Calculated properties

PET-OMAD-S (machine-learned potential) run on Cd5HgS3TeSe2 (#8) finished: enthalpy of formation = -0.48 eV atom⁻¹
DFT-HSE06 run on Cs2MoOF5 (#107) finished: enthalpy of formation = -2.79 eV atom⁻¹
vdW-DF-cx run on Mg2TiO4 (P4122) (remark: doubtful: it includes the strain energy of another functional's geometry) finished: enthalpy of formation = -3.12 eV atom⁻¹; vs lab value: Mg2TiO4 (Fd-3m): formation enthalpy = -2164 kJ/mol (298 K)
DFT-PBEsol run on K2PdSSe (#8) finished: enthalpy of formation = -0.92 eV atom⁻¹
PET-OMat-S (machine-learned potential) run on Sc4SbTe3S (#8) finished: enthalpy of formation = -1.28 eV atom⁻¹
r2SCAN+rVV10 run on SiBiTe3 (P-31m), sheet, 1 layer (remark: doubtful: it includes the strain energy of another functional's geometry) finished: enthalpy of formation = -0.15 eV atom⁻¹
DFT-r2SCAN run on Mg2NH (#227) finished: enthalpy of formation = -0.66 eV atom⁻¹
PBEsol+D3(BJ) run on ordered H3In0.5Ga0.5NF3 (#8) finished: enthalpy of formation = -1.69 eV atom⁻¹
PET-OMat-S (machine-learned potential) run on chromium manganese ruthenium antimonide (CrMnRuSb) (#216) finished: enthalpy of formation = 0.03 eV atom⁻¹
PET-OMat-S (machine-learned potential) run on tantalum tungsten carbide (TaWC) (#164) finished: enthalpy of formation = -0.33 eV atom⁻¹
DFT (LDA) run on Cs2PtF4Cl2 (I4/mmm) (remark: doubtful: it includes the strain energy of another functional's geometry) finished: enthalpy of formation = -2.04 eV atom⁻¹
DFT-HSE06 run on Au-Ag-Zn compound Au5Ag6Zn (#71) (remark: doubtful: it includes the strain energy of another functional's geometry) finished: enthalpy of formation = -0.07 eV atom⁻¹
DFT-PBEsol run on yttrium aluminum silicide (YAlSi2) (#164) finished: enthalpy of formation = -0.50 eV atom⁻¹
rMS-RPBEl run on indium gallium telluride (InGaTe3) (#14) (remark: doubtful: it includes the strain energy of another functional's geometry) finished: enthalpy of formation = -0.29 eV atom⁻¹
DFT-PBEsol run on Au-Sn compound Au3Sn2 (#43) finished: enthalpy of formation = -0.15 eV atom⁻¹
PET-OMat-S (machine-learned potential) run on Ti-Nb-Co-Cu compound Ti3NbCo4Cu2 (#38) finished: enthalpy of formation = -0.19 eV atom⁻¹
PET-OMAD-S (machine-learned potential) run on Pb3Hg3SeTe4S (#8) finished: enthalpy of formation = -0.18 eV atom⁻¹
r2SCAN+D4 run on As2S3 (#12) (remark: doubtful: it includes the strain energy of another functional's geometry) finished: enthalpy of formation = -0.16 eV atom⁻¹; vs lab value: As2S3 (α, orpiment, P21/c): formation enthalpy = -85.8 kJ/mol, or -0.178 eV/atom (298.15 K)
DFT-PBEsol run on AuAsTe4 (#12) finished: enthalpy of formation = -0.03 eV atom⁻¹
SevenNet-0 (machine-learned potential) run on α-Bi2O3 (P21/c) finished: enthalpy of formation = -1.26 eV atom⁻¹; vs lab value: formation enthalpy = -573.9 kJ/mol
r2SCAN+D4 run on Al2S2Se (#12) (remark: doubtful: it includes the strain energy of another functional's geometry) finished: enthalpy of formation = -1.16 eV atom⁻¹
r2SCAN+rVV10 run on ordered SnSe0.25S0.75Te (#8) finished: enthalpy of formation = -0.30 eV atom⁻¹
DFT (LDA) run on cesium magnesium iodide (Cs2MgI4) (#139) (remark: doubtful: it includes the strain energy of another functional's geometry) finished: enthalpy of formation = -1.63 eV atom⁻¹
r2SCAN+SOC run on Ba-Mg-In compound Ba4MgIn (#123) (remark: doubtful: it includes the strain energy of another functional's geometry) finished: enthalpy of formation = -0.23 eV atom⁻¹
DFT-r2SCAN run on zirconium niobium oxide (ZrNbO4) (#12) finished: enthalpy of formation = -3.16 eV atom⁻¹
DFT (LDA) run on Ca-Au-Ag-Zn compound CaAu2AgZn2 (#164) (remark: doubtful: it includes the strain energy of another functional's geometry) finished: enthalpy of formation = -0.37 eV atom⁻¹
DFT-PBEsol run on Ca-Ag-Sn compound CaAg2Sn (#59) finished: enthalpy of formation = -0.38 eV atom⁻¹
r2SCAN+D3(BJ) run on SnSSe (#15), 2D slab, 1L finished: enthalpy of formation = -0.44 eV atom⁻¹
DFT-PBEsol run on HfTaGe (I4/mmm) finished: enthalpy of formation = -0.62 eV atom⁻¹
PET-OMat-S (machine-learned potential) run on Ir4Ni4Pd (I4/mmm) finished: enthalpy of formation = 0.06 eV atom⁻¹
DFT-HSE06 run on MgCd2S3 (Cmc21) finished: enthalpy of formation = -1.05 eV atom⁻¹
PET-MAD-S 1.6 (machine-learned potential) run on Ta5Mo3 (C2/m) finished: enthalpy of formation = -0.16 eV atom⁻¹